amorphous WO3 with 4.1 OH/nm² (model of the native oxide on W), reaction O-H* + MoO2Cl2 → O-MoO2Cl* + HCl, 1.46 nm² supercell by rev-vdW-DF2//r²SCAN+rVV10 (remark: r2SCAN+rVV10 missed its lab check on barriers; a lower path may exist; one patch of a glass that a learned potential made; other bonds change too) → activation barrier (from the adsorbed state) 0.43 eV, transition-state energy (relative to the separated reactants) -0.11 eV
ferroelectric Pca2_1 Hf0.5Zr0.5O2(001) film sandwiched between Mo(110) electrodes under short-circuit conditions, 8 cation planes thick, ordered alloy, at -1% biaxial strain, bcc Mo strained to fit the film, abrupt single-domain model, polarization counted from cubic fluorite, planes counted from the interface that the polarization points away from by r²SCAN+rVV10 (remark: not checked against measurements) → out-of-plane polar cation-anion offset in cation plane 2 0.28 Å, out-of-plane polar cation-anion offset in cation plane 3 0.30 Å, out-of-plane polar cation-anion offset in cation plane 4 0.30 Å, out-of-plane polar cation-anion offset in cation plane 5 0.30 Å, out-of-plane polar cation-anion offset in cation plane 6 0.31 Å, out-of-plane polar cation-anion offset in cation plane 7 0.31 Å
amorphous MoO3 with 4.1 OH per nm² (a model of molybdenum's native oxide), reaction O-H* + HfCl4 → O-HfCl3* + HCl at a full inhibitor layer of 3-hexyne (bound by hexyne + H* → C6H11*; 2.7 per nm²), less one molecule per cell,, 1.46 nm² cell by optB88-vdW//r²SCAN+rVV10 (remark: not checked against measurements; a surface atom is drawn up, over an unknown barrier; from a constrained structure, not a true saddle; one patch of a glass that a learned potential made; the products lie above the transition state) → transition-state energy (relative to the separated reactants) -0.83 eV, shift of the transition-state energy by the inhibitor (inhibited less uninhibited surface, each at its best site) -0.17 eV
CH2CNCH2 dissociation into CH2CN and CH2 on the Si-terminated (011) surface of IrSi (lattice axes b < a < c) by rev-vdW-DF2 (remark: this method missed its lab check) → activation barrier from the adsorbed reactant 0.91 eV
bare MgO(100), surface Mg atom (bonded to 5 O, and to O of the adsorbate; 0.2 Å above the adsorbate-free surface's top heavy atom; one of 2 alike) beside intact adsorbed HCOOH, coverage 0.71 per nm² by PBEsol ΔSCF on r²SCAN+rVV10 geometries (remark: its calibration, in a metal, may not carry over; at best metastable, as a reacted form is lower) → core-level Mg 2p3/2 binding energy (from the vacuum level of the adsorbate-free surface, calibrated to one measured line) 53.50 eV
the gas-phase dissociative ionization e⁻ + tBuNH2 → tBu + NH2⁺ + 2 e⁻, parent molecule: tert-butylamine by r²SCAN-D4//ωB97X-D3(BJ) → thermochemical threshold energy at 0 K 14.27 eV
gas-phase dissociation InMe2(SiH3) → InMe(SiH3) + CH3 by PBE0-D3(BJ)//ωB97X-D3(BJ) (remark: not checked against measurements) → bond dissociation energy at 0 K 2.56 eV
Zn and Si co-doped wurtzite Al0.67Sc0.33N (8.33% and 8.33% of cation sites, respectively), cell and ions relaxed to zero stress, single Al24Sc16Si4Zn4N48 SQS cell by DFT (LDA) (remark: not checked against measurements) → lattice constant a 3.236 Å, lattice constant c 4.948 Å
monoclinic hafnium dioxide, oxygen vacancies, orientation average for 1×10²⁰ neutral defects per cm³ on 3-coordinated O sites by PBEsol (partly with r²SCAN force constants) + T-matrix and Boltzmann transport (remark: the same calculation in r2SCAN missed its lab check; the host's anharmonic force constants fit less well than usual; a lower structure may have been missed; this charge state may not be the stable one) → reduction of the lattice thermal conductivity at 300 K 12 %, added thermal resistivity at 300 K 11 m K/kW
(0001) face of beta-Si3N4 carrying 6.0 NH2 sites and 6.0 NH sites per nm², band of the N-H stretch of hydrogen-bonded NH bonded to two Si (2 modes per cell) at the reacting site after the step N-H* + SiMe2(NMe2)2 → N-SiMe(NMe2)2* + CH4, cell area 1.5 nm² by DFT-PBEsol (remark: not checked against measurements; the product may have lower forms; rough, from few k-points) → infrared intensity (per cell, summed over both in-plane directions) 1400 km/mol
splitting of the SiF2-Si bond by HF at a (100)-type edge atom of a water-solvated ten-atom silicon cage with dangling bonds saturated by hydrogen, 3 extra explicit H2O, [etchant] = 1 M, associative pathway by r²SCAN-D4/SMD//B3LYP-D4 (remark: this method missed its lab check; in ωB97M-V/SMD it lies below a neighboring minimum, so is no barrier from that side) → Gibbs energy of the first transition state relative to the separated reactants (Si-F forms and H transfer, 25 °C) 30.9 kJ/mol
gaseous AlCl2(NHtBu) by PBE0-D3(BJ) → dipole moment 2.78 D, HOMO energy -7.29 eV, theoretical HOMO-LUMO gap 6.41 eV, zero-point energy 372.9 kJ/mol, standard entropy at 298 K 431 J/(mol K), harmonic wavenumber of the strongest infrared band 597 cm-1
N_O in amorphous In-Zn oxide (In:Zn = 5:1), O site originally coordinated by three In at 2.06, 2.13 and 2.24 Å, Fermi level at the CBM, relative to ½N2 and ½O2 by DD-PBE0 (remark: a learned potential made the glass; not checked against measurements, and a related check on crystals missed; one site in one model) → formation energy (charge -1) 4.28 eV
Cu (Fm-3m), Al-O pair (Al on Cu's site and interstitial O), 108-site supercell, 4.05 Å apart, sharing 1 host neighbour, O beside 6 Cu by DFT (r2SCAN) → change in the relaxation volume on pairing -0.3 Å³, largest displacement of a host atom 0.19 Å, Bader charge of Al 1.79 e, shortest Al-Cu distance 2.45 Å, displacement of Al off the lattice site 0.04 Å, Bader charge of O -1.14 e
gaseous MgCl(OtBu), name: (tert-butoxo)chloromagnesium by ωB97X-D3(BJ) → Mg-Cl distance 2.177 Å, Mg-O distance 1.753 Å, Cl-Mg-O angle 180 degrees
clean TiN(100) surface, WCl5 adsorbed, 1.16 nm² supercell by optB88-vdW//r²SCAN+rVV10 (remark: not checked against measurements) → molecular adsorption energy (negative if bound) -5.33 eV